Simulation summary

Formula; Symmetry; System; Functional; Remark; Result
monoclinic WMo8Pt3; P2/m; neutral Pt antisite on the Mo site (PtMo) (site 4 of 5), 24-atom supercell, referenced to the pure elements; PBEsol; -; defect formation energy -0.7 eV
Ta2MoSe4Te2; P3m1; -; HSE12s; -; density of states within about 0.4 eV of the Fermi level 0.495 states/eV per atom
orthorhombic YMnFeGe2; F222; -; r2SCAN; doubtful: it includes the strain energy of another functional's geometry; energy of mixing from YMn2Ge2 and YFe2Ge2 in the I4/mmm structure -32.12 meV/atom
trigonal Mn9SiGe2; P-3m1; -; r2SCAN; -; "Poisson's ratio (Hill average) 0.208; longitudinal speed of sound in a polycrystal 5.658 km/s; transverse speed of sound in a polycrystal 3.436 km/s; elastic Debye temperature 477.6 K"
CoSeBr; C2/m; sheet, 4 layers; rVV10; -; cleavage energy 0.4 J/m²
hexagonal HfCrAlC; P-6m2; neutral Hf monovacancy (VHf), supercell of 32 atoms; HISS; -; "density of states within about 0.4 eV of the Fermi level 0.273 states/eV per atom; spin polarisation near the Fermi level -11.06 %; net spin moment of the cell 19.33 μB; largest spin moment on one atom 2.724 μB"
trigonal Gd6AsO8; P3; intermediate pair configuration; MS1; doubtful: it includes the strain energy of another functional's geometry; interaction energy of the pair (negative for attraction) -3.639 eV
CsCuBr3; C2221; neutral Cu vacancy, 40-atom cell; r²SCAN+D3(BJ); doubtful; net spin moment of the cell 1 μB